Computed values

Crystal  Symmetry  Method  Remark  ΔE$_{f}$ [eV per atom]
YSc4Ir5  P4/mmm  MS2  doubtful: it includes the strain energy of another functional's geometry  -0.90